DFT results

Calculations on beta-SrSi₂ with rSCAN yield a DOS near E_F (about ±0.2 eV) of 0.292 states/eV per atom.